Crystal & Symmetry & Method & Remark & Result \\
\hline
ordered IrSbTe0.25S0.75 & R3, rhombohedral & hybrid DFT (HSE06) & - & D_calc 10.61 g/cm³; mean nearest-neighbour distance 2.507 Å; unit-cell edge length a 8.750 Å; cell parameter along the c axis 10.48 Å; average bond length from Te to its 4 closest atoms 2.601 Å; average bond length from S to its 4 closest atoms 2.503 Å \\
Ga1 In1 N1 Ni6 & F-43m, cubic & DFT (r2SCAN) & - & D_calc 8.970 g/cm³; mean nearest-neighbour distance 2.044 Å; unit-cell edge length a 7.416 Å; average bond length from In to its 12 closest atoms 2.622 Å; average bond length from Ga to its 12 closest atoms 2.622 Å \\
Co3 Fe1 Ge6 Mn6 & P312, trigonal & DFT (PBEsol) & - & D_calc 8.292 g/cm³; mean nearest-neighbour distance 2.407 Å; unit-cell edge length a 6.906 Å; cell parameter along the c axis 4.840 Å; average bond length from Fe to its 8 closest atoms 2.442 Å; average bond length from Co to its 8 closest atoms 2.424 Å \\
ordered YSc3Sb0.5As3.5 & Imm2, orthorhombic & DFT (r2SCAN) & - & D_calc 5.097 g/cm³; mean nearest-neighbour distance 2.759 Å; unit-cell edge length a 7.970 Å; length of lattice vector b 11.23 Å; cell parameter along the c axis 7.962 Å; average bond length from Sb to its 6 closest atoms 2.883 Å \\
Ba4 F4 Ir1 Rh3 Sb4 & I-42m, tetragonal & DFT (r2SCAN) & - & D_calc 7.328 g/cm³; mean nearest-neighbour distance 2.626 Å; unit-cell edge length a 6.250 Å; cell parameter along the c axis 18.72 Å; average bond length from Rh to its 4 closest atoms 2.602 Å; average bond length from Ir to its 4 closest atoms 2.612 Å \\
ordered BaTeSe1.5S0.5 & Amm2, orthorhombic & DFT (r2SCAN) & - & D_calc 5.343 g/cm³; mean nearest-neighbour distance 2.897 Å; average bond length from Se to its 2 closest atoms 2.784 Å; average bond length from S to its 2 closest atoms 2.671 Å \\
Ba3 Mg4 Sb6 Zn2 & P31m, trigonal & DFT (r2SCAN) & - & D_calc 4.835 g/cm³; mean nearest-neighbour distance 2.958 Å; unit-cell edge length a 8.168 Å; cell parameter along the c axis 8.147 Å; average bond length from Zn to its 4 closest atoms 2.823 Å; average bond length from Mg to its 4 closest atoms 2.866 Å \\
Al8 Co4 Ir3 Rh1 & P4/mmm, tetragonal & DFT (r2SCAN) & doubtful & D_calc 9.386 g/cm³; mean nearest-neighbour distance 2.514 Å; unit-cell edge length a 5.851 Å; cell parameter along the c axis 5.846 Å; average bond length from Rh to its 8 closest atoms 2.550 Å; average bond length from Ir to its 8 closest atoms 2.546 Å \\
B4 Fe10 Ga1 Ge1 & I422, tetragonal & DFT (r2SCAN) & - & D_calc 7.510 g/cm³; mean nearest-neighbour distance 2.121 Å; unit-cell edge length a 5.604 Å; cell parameter along the c axis 10.48 Å; average bond length from Ga to its 10 closest atoms 2.459 Å; average bond length from Ge to its 10 closest atoms 2.454 Å \\
Co5GaBC & Imm2 & DFT (PBEsol) & - & D_calc 8.527 g/cm³; mean nearest-neighbour distance 2.043 Å; unit-cell edge length a 2.688 Å; length of lattice vector b 5.078 Å; cell parameter along the c axis 11.05 Å; average bond length from B to its 7 closest atoms 2.016 Å \\
ordered Ba0.5Sr1.5CaTcO6 & P-4, tetragonal & DFT (PBEsol) & - & D_calc 5.299 g/cm³; mean nearest-neighbour distance 2.077 Å; unit-cell edge length a 5.722 Å; cell parameter along the c axis 8.308 Å; average bond length from Ba to its 12 closest atoms 2.928 Å; average bond length from Sr to its 12 closest atoms 2.897 Å \\
La4 O12 Sc3 Y1 & P-1, triclinic & DFT (PBEsol) & - & D_calc 5.940 g/cm³; mean nearest-neighbour distance 2.154 Å; unit-cell edge length a 5.687 Å; length of lattice vector b 5.848 Å; cell parameter along the c axis 8.165 Å; average bond length from Sc to its 6 closest atoms 2.114 Å \\
Hf1 Mo2 S6 & P-31m, trigonal & r2SCAN+D3(BJ) & - & D_calc 5.512 g/cm³; mean nearest-neighbour distance 2.442 Å; unit-cell edge length a 5.784 Å; cell parameter along the c axis 5.852 Å; average bond length from Mo to its 6 closest atoms 2.437 Å \\
Mg6SiCTe2 & Fm-3m & DFT (r2SCAN) & - & D_calc 3.458 g/cm³; mean nearest-neighbour distance 2.454 Å; unit-cell edge length a 9.463 Å; average bond length from C to its 6 closest atoms 2.185 Å; average bond length from Si to its 6 closest atoms 2.546 Å \\
B8 Mn1 V5 & C2, monoclinic & DFT (r2SCAN) & - & D_calc 5.600 g/cm³; mean nearest-neighbour distance 1.947 Å; unit-cell edge length a 4.231 Å; length of lattice vector b 13.13 Å; cell parameter along the c axis 4.230 Å; lattice parameter β (conventional cell) 91.20 ° \\
ordered CdSe0.5S0.25Te0.25 & Cm, monoclinic & DFT (r2SCAN) & - & D_calc 5.397 g/cm³; mean nearest-neighbour distance 2.629 Å; unit-cell edge length a 16.14 Å; length of lattice vector b 4.377 Å; cell parameter along the c axis 7.558 Å; lattice parameter β (conventional cell) 117.9 ° \\
Y4HfC5 & I4/m & DFT (r2SCAN) & - & D_calc 6.371 g/cm³; mean nearest-neighbour distance 2.396 Å; unit-cell edge length a 7.897 Å; cell parameter along the c axis 4.967 Å; average bond length from C to its 6 closest atoms 2.496 Å \\
BaSrSn2Zn2Sb4 & Cm & DFT (r2SCAN) & - & D_calc 5.806 g/cm³; mean nearest-neighbour distance 2.949 Å; unit-cell edge length a 17.56 Å; length of lattice vector b 4.743 Å; cell parameter along the c axis 7.420 Å; lattice parameter β (conventional cell) 90.03 ° \\
Ti12Hf3In & Imm2 & DFT (r2SCAN) & - & D_calc 6.873 g/cm³; mean nearest-neighbour distance 2.897 Å; unit-cell edge length a 5.985 Å; length of lattice vector b 9.510 Å; cell parameter along the c axis 10.40 Å; average bond length from In to its 12 closest atoms 2.982 Å \\
ordered AlSb0.25P0.75 & P-43m, cubic & DFT (r2SCAN) & - & D_calc 2.970 g/cm³; mean nearest-neighbour distance 2.428 Å; unit-cell edge length a 5.650 Å; average bond length from P to its 4 closest atoms 2.407 Å; average bond length from Sb to its 4 closest atoms 2.574 Å \\
ordered Cu2HgSnSe0.5S0.5Te3 & Cm, monoclinic & DFT (r2SCAN) & - & D_calc 6.477 g/cm³; mean nearest-neighbour distance 2.511 Å; unit-cell edge length a 12.07 Å; length of lattice vector b 8.673 Å; cell parameter along the c axis 8.665 Å; lattice parameter β (conventional cell) 90.50 ° \\
CdHg4Se3S2 & P1 & DFT (r2SCAN) & - & D_calc 7.192 g/cm³; mean nearest-neighbour distance 2.594 Å; unit-cell edge length a 6.081 Å; length of lattice vector b 7.442 Å; cell parameter along the c axis 7.444 Å; average bond length from Se to its 4 closest atoms 2.672 Å \\
Ag3 Cu1 Se8 Zn2 Zr2 & C2, monoclinic & DFT (PBEsol) & - & D_calc 5.709 g/cm³; mean nearest-neighbour distance 2.457 Å; unit-cell edge length a 8.298 Å; length of lattice vector b 11.34 Å; cell parameter along the c axis 8.242 Å; lattice parameter β (conventional cell) 92.37 ° \\
Mo4WAl & C2/m & DFT (r2SCAN) & - & D_calc 10.61 g/cm³; mean nearest-neighbour distance 2.689 Å; unit-cell edge length a 9.892 Å; length of lattice vector b 3.146 Å; cell parameter along the c axis 6.315 Å; lattice parameter β (conventional cell) 108.8 ° \\
Hg4S3Te & Pmn21 & DFT (r2SCAN) & - & D_calc 7.520 g/cm³; mean nearest-neighbour distance 2.604 Å; unit-cell edge length a 8.600 Å; length of lattice vector b 7.463 Å; cell parameter along the c axis 7.061 Å; average bond length from Te to its 4 closest atoms 2.818 Å \\
C2 Ru1 & Pmmn, orthorhombic & DFT (PBEsol) & - & D_calc 7.509 g/cm³; mean nearest-neighbour distance 1.686 Å; average bond length from C to its 3 closest atoms 1.477 Å \\
Ca3 Cd2 Zn2 & Immm, orthorhombic & DFT (r2SCAN) & - & D_calc 4.316 g/cm³; mean nearest-neighbour distance 2.869 Å; unit-cell edge length a 3.921 Å; length of lattice vector b 4.757 Å; cell parameter along the c axis 19.63 Å; average bond length from Zn to its 2 closest atoms 2.625 Å \\
B1 Ga2 P2 Sb1 & F222, orthorhombic & DFT (r2SCAN) & - & D_calc 4.733 g/cm³; mean nearest-neighbour distance 2.278 Å; average bond length from Sb to its 4 closest atoms 2.543 Å \\
ordered Zn0.625Cd0.375S0.25Se0.5Te0.25 & Cm, monoclinic & hybrid DFT (HSE06) & - & D_calc 5.221 g/cm³; mean nearest-neighbour distance 2.483 Å; unit-cell edge length a 14.49 Å; length of lattice vector b 8.343 Å; cell parameter along the c axis 8.341 Å; lattice parameter β (conventional cell) 124.9 ° \\
ordered Pt5In0.5Ga2.5 & P2/m, monoclinic & DFT (r2SCAN) & - & D_calc 16.36 g/cm³; mean nearest-neighbour distance 2.581 Å; unit-cell edge length a 5.580 Å; length of lattice vector b 3.929 Å; cell parameter along the c axis 11.18 Å; lattice parameter β (conventional cell) 90.95 ° \\
Fe1 Mn1 Ni8 Pt2 & C2/m, monoclinic & DFT (r2SCAN) & - & D_calc 11.38 g/cm³; mean nearest-neighbour distance 2.495 Å; unit-cell edge length a 7.272 Å; length of lattice vector b 7.297 Å; cell parameter along the c axis 5.639 Å; lattice parameter β (conventional cell) 108.8 ° \\
Mg15Rh3CuHg2 & C2/m & DFT (PBEsol) & - & D_calc 4.606 g/cm³; mean nearest-neighbour distance 2.745 Å; unit-cell edge length a 14.76 Å; length of lattice vector b 6.410 Å; cell parameter along the c axis 9.240 Å; lattice parameter β (conventional cell) 110.2 ° \\